[r2SCAN+D3(BJ)] ZrPdSi (Pnma), substitutional Bi impurity at the Zr site (BiZr), 1 in 8: substitution energy = 4.32 eV
[HSE06] ZrVGe (I4/mmm), substitutional Ti impurity at the vanadium site (Ti_V), 1 in 10 (remark: doubtful: it includes the strain energy of another functional's geometry): substitution energy = -0.17 eV
[HSE06] Nb2Si3C5 (P3m1), N substituting for C (site 3 of 5), 1 in 20: substitution energy = -1.92 eV
[PBEsol] Mn2Au3Al (P4mm), substitutional Ag impurity at the Au site (AgAu) (next to 4 Al, 1 Au and 5 Mn), 1 in 12: substitution energy = 0.69 eV
[N12] Rb4AuICl2 (P2/m), substitutional S impurity at the Cl site (SCl) (site 2 of 2), 1 in 8 (remark: doubtful: it includes the strain energy of another functional's geometry): substitution energy = 3.41 eV
[optB88-vdW] Sr4YSe5 (I4/m), Hf substituting for Sr, 1 in 16 (remark: doubtful: it includes the strain energy of another functional's geometry): substitution energy = 3.39 eV
[r2SCAN] MoIr3 (P63/mmc), Pd substituting for Ir, 1 in 18: substitution energy = 0.80 eV
[LDA] G-phase MnAl12, substitutional Pb impurity at the Al site (PbAl), 1 in 24 (remark: doubtful: it includes the strain energy of another functional's geometry): substitution energy = 1.51 eV
[r2SCAN] Rb2MgCdF6 (P4/mmm), substitutional Br impurity at the F site (BrF) (next to 2 Cd), 1 in 18: substitution energy = 3.46 eV
[vdW-DF-cx] CuSn2Sb3 (Cc), substitutional Ga impurity at the Sn site (GaSn) (site 2 of 2), 1 in 12 (remark: doubtful: it includes the strain energy of another functional's geometry): substitution energy = -0.28 eV
[PBEsol] ZrTaNb4N6 (P3m1), Sb substituting for Nb (site 4 of 4), 1 in 16: substitution energy = 6.28 eV
[HSE06] CaLaZnIn (F-43m), substitutional Cd impurity at the In site (CdIn), 1 in 8: substitution energy = 0.41 eV
[BEEF-vdW] Ti2IrRhNi2Al2 (P-4m2), substitutional Nb impurity at the Ti site (NbTi), 1 in 8: substitution energy = 1.05 eV
[SevenNet-l3i5 (machine-learned potential)] In3Al2PSb4 (Cm), substitutional Ga impurity at the In site (GaIn) (site 2 of 3), 1 in 9: substitution energy = -0.08 eV
[PBEsol] Ag2VAsO6 (P-1), substitutional Ti impurity at the As site (Ti_As), 1 in 4: substitution energy = -4.14 eV
[r2SCAN] TaCoSi (F-43m), substitutional Mo impurity at the Ta site (MoTa), 1 in 8: substitution energy = 1.60 eV
[r2SCAN] HfMnIr2 (Fm-3m), substitutional Rh impurity at the Ir site (RhIr), 1 in 16: substitution energy = -0.10 eV
[HSE06] Sc3Co2In4 (P-6), substitutional Rh impurity at the Co site (RhCo) (6-fold site), 1 in 6 (remark: doubtful: it includes the strain energy of another functional's geometry): substitution energy = -1.73 eV
[r2SCAN] nickel(II) aluminate (I41/amd), substitutional Sn impurity at the Ni site (SnNi), 1 in 4 (remark: doubtful: it includes the strain energy of another functional's geometry): substitution energy = 0.27 eV
[r2SCAN] Ga2NP (P1), Se substituting for P (site 2 of 2), 1 in 8: substitution energy = 0.63 eV
[r2SCAN+rVV10] Pt2Se3Te (C2/m), In substituting for Pt (next to 5 Se and 1 Te), 1 in 12: substitution energy = -0.32 eV
[PBEsol] BaLaTi2O6 (P4/mmm), Y substituting for Ba, 1 in 4: substitution energy = 0.98 eV
[TM] Pb2SnSe2Te (P3m1), substitutional Sb impurity at the Sn site (SbSn), 1 in 4 (remark: doubtful: it includes the strain energy of another functional's geometry): substitution energy = 1.06 eV
[PET-OMat-S (machine-learned potential)] Y6Se2S3 (C2/m), substitutional Lu impurity at the Y site (LuY) (next to 6 S), 1 in 18: substitution energy = 0.30 eV
[PBEsol] Sr3Ca5 (Cmmm), substitutional Na impurity at the Ca site (NaCa) (site 2 of 3), 1 in 20: substitution energy = 0.17 eV
[SevenNet-0 (machine-learned potential)] Ca4AsBiO (I4mm), substitutional H impurity at the O site (HO), 1 in 5: substitution energy = 4.57 eV
[r2SCAN] YFe2SiP (I4mm), substitutional Ni impurity at the Fe site (NiFe), 1 in 10: substitution energy = -0.73 eV
[HSE06] LaCuO3 (R-3c), substitutional Na impurity at the Cu site (NaCu), 1 in 8 (remark: doubtful: the cell isn't fully relaxed): substitution energy = -1.48 eV
[r2SCAN] Sr4IrO6 (R-3c), substitutional vanadium impurity at the Ir site, 1 in 4 (remark: doubtful): substitution energy = -5.42 eV
[SG4] Rb2CdGe (Cmcm), Sn substituting for Ge, 1 in 8 (remark: doubtful: it includes the strain energy of another functional's geometry): substitution energy = -0.33 eV
[r2SCAN] Mg3Sc2SiO8 (Cm), substitutional Cu impurity at the Mg site (CuMg) (site 1 of 3), 1 in 6: substitution energy = 4.90 eV
[HSE06] SrPd2SnAs (Cmme), substitutional Si impurity at the As site (SiAs), 1 in 6: substitution energy = 0.33 eV